the gas-phase EI fragmentation pathway ZrF(OH)<sub>3</sub> + e⁻ → Zr(OH)<sub>3</sub> + F⁺ + 2e⁻ was studied in PBE0-D3(BJ)//ωB97X-D3(BJ) (remark: not checked against measurements), where its thermodynamic threshold energy at 0 K equals 23.97 eV. the gas-phase dissociative electron attachment e⁻ + Sc(OMe)3 → Sc(OMe)2 + OCH3⁻ was studied in B2GP-PLYP-D3(BJ)//ωB97X-D3(BJ) (remark: not checked against measurements), where its thermodynamic threshold energy at 0 K equals 3.42 eV. the GeH<sub>3</sub>⁺ + GaCl<sub>2</sub> + 2e⁻ fragmentation channel of gas-phase Ga(GeH<sub>3</sub>)Cl<sub>2</sub> under electron impact was studied in PBE0-D3(BJ)//ωB97X-D3(BJ) (remark: not checked against measurements), where its thermodynamic threshold energy at 0 K equals 10.79 eV. Within B2GP-PLYP-D3(BJ)//ωB97X-D3(BJ), the gas-phase reaction e + HfI → I⁺ + Hf + 2e (remark: not checked against measurements; includes a large, rough spin-orbit shift; spin-contaminated; an atom's spin-orbit lowering may be too small) is found to have a thermodynamic threshold energy at 0 K of 13.83 eV. electron-impact cracking of CHF=CH gas to CHFC⁺ + H + 2e⁻ (parent molecule: 2-fluorovinyl radical) was studied in CCSD(T)//ωB97X-D3(BJ) (remark: not checked against measurements), where its thermodynamic threshold energy at 0 K equals 15.08 eV. Within B2GP-PLYP-D3(BJ)//ωB97X-D3(BJ), the gas-phase dissociative ionization e⁻ + Ti(OMe)3(SMe) → Ti(OMe)2(SMe)⁺ + OCH3 + 2 e⁻ (remark: not checked against measurements) is found to have a thermodynamic threshold energy at 0 K of 10.73 eV. the gas-phase dissociative electron attachment e⁻ + ZrF4(NMe3) → ZrF4⁻ + NMe3 was studied in r2SCAN-D4//ωB97X-D3(BJ) (remark: not checked against measurements), where its thermodynamic threshold energy at 0 K equals 0.54 eV. the gas-phase dissociative ionization e⁻ + Al(OMe)2 → Al(OMe) + OCH3⁺ (rearranged) + 2 e⁻ was studied in PBE0-D3(BJ)//ωB97X-D3(BJ) (remark: not checked against measurements), where its thermodynamic threshold energy at 0 K equals 10.00 eV. the reaction FeI<sub>2</sub>(CO)<sub>2</sub>(g) + e⁻ → FeI(CO)<sub>2</sub>(g) + I⁻(g) was studied in PBE0-D3(BJ)//ωB97X-D3(BJ) (remark: not checked against measurements; a ground state's spin is unsure), where its thermodynamic threshold energy at 0 K equals -0.90 eV. the gas-phase dissociative ionization e⁻ + AlH2(PH3) → AlH(PH3) + H⁺ + 2 e⁻ was studied in B2GP-PLYP-D3(BJ)//ωB97X-D3(BJ) (remark: not checked against measurements), where its thermodynamic threshold energy at 0 K equals 15.94 eV. Within PBE0-D3(BJ)//ωB97X-D3(BJ), the gas-phase ion-pair formation e⁻ + AlBr3(py) → AlBr2(py)⁺ + Br⁻ + e⁻ (py: pyridine) (remark: not checked against measurements) is found to have a thermodynamic threshold energy at 0 K of 6.76 eV. Within B2GP-PLYP-D3(BJ)//ωB97X-D3(BJ), electron-impact ion-pair formation from gas-phase HOCl giving OH⁺ and Cl⁻ (remark: not checked against measurements) is found to have a thermodynamic threshold energy at 0 K of 11.62 eV. the gas-phase dissociative ionization e⁻ + Ni(OMe)2 → Ni(OMe)⁺ + OCH3 + 2 e⁻ was studied in ωB97M-V//ωB97X-D3(BJ) (remark: not checked against measurements), where its thermodynamic threshold energy at 0 K equals 11.44 eV. Within r2SCAN-D4//ωB97X-D3(BJ), the gas-phase dissociative electron attachment e⁻ + PHEt → PH + C2H5⁻ (remark: not checked against measurements) is found to have a thermodynamic threshold energy at 0 K of 3.02 eV. F⁻ formation from gaseous CH<sub>2</sub>FCH<sub>2</sub>F by electron-induced ion-pair dissociation, leaving a rearranged CH<sub>2</sub>FCH<sub>2</sub>⁺ fragment (parent molecule: 1,2-difluoroethane) was studied in CCSD(T)//ωB97X-D3(BJ) (remark: not checked against measurements), where its thermodynamic threshold energy at 0 K equals 9.15 eV. the gas-phase dissociative ionization e⁻ + ZnF(NH2) → Zn(NH2)⁺ + F + 2 e⁻ was studied in r2SCAN-D4//ωB97X-D3(BJ) (remark: not checked against measurements), where its thermodynamic threshold energy at 0 K equals 13.49 eV. Within PBE0-D3(BJ)//ωB97X-D3(BJ), electron-impact ion-pair formation from gas-phase TaH<sub>2</sub>Cl<sub>3</sub> giving TaH<sub>2</sub>Cl<sub>2</sub>⁺ and Cl⁻ (remark: not checked against measurements) is found to have a thermodynamic threshold energy at 0 K of 8.38 eV. Within CCSD(T)//ωB97X-D3(BJ), the gas-phase dissociative ionization e⁻ + CH2CHO → CH2=C=O + H⁺ + 2 e⁻ (parent molecule: vinoxy radical) (remark: not checked against measurements) is found to have a thermodynamic threshold energy at 0 K of 15.12 eV. the gas-phase dissociative electron attachment e⁻ + MoCp2F → MoCp2⁻ + F was studied in B2GP-PLYP-D3(BJ)//ωB97X-D3(BJ) (remark: not checked against measurements), where its thermodynamic threshold energy at 0 K equals 3.76 eV. the gas-phase dissociative electron attachment e⁻ + SiMe2Et → SiMeEt + CH3⁻ was studied in ωB97M-V//ωB97X-D3(BJ) (remark: not checked against measurements), where its thermodynamic threshold energy at 0 K equals 2.51 eV. Within PBE0-D3(BJ)//ωB97X-D3(BJ), the gas-phase dissociative ionization e⁻ + Si(NMe2)2(OiPr) → Si(NMe2)2 + OiPr⁺ (rearranged) + 2 e⁻ (remark: not checked against measurements) is found to have a thermodynamic threshold energy at 0 K of 8.61 eV. the gas-phase dissociative ionization e⁻ + Hf(NMe2)(OEt) → Hf(NMe2) + OEt⁺ (rearranged) + 2 e⁻ was studied in r2SCAN-D4//ωB97X-D3(BJ) (remark: not checked against measurements), where its thermodynamic threshold energy at 0 K equals 11.29 eV. electron-impact ion-pair formation from gas-phase TiCl<sub>3</sub>(OSiH<sub>3</sub>) giving TiCl<sub>2</sub>(OSiH<sub>3</sub>)⁺ and Cl⁻ was studied in CCSD(T)//ωB97X-D3(BJ) (remark: not checked against measurements; some of this molecule's thresholds have a large triples correction), where its thermodynamic threshold energy at 0 K equals 8.77 eV. Within ωB97M-V//ωB97X-D3(BJ), the gas-phase ion-pair formation e⁻ + YCl3 → YCl2⁺ + Cl⁻ + e⁻ (remark: not checked against measurements) is found to have a thermodynamic threshold energy at 0 K of 8.32 eV.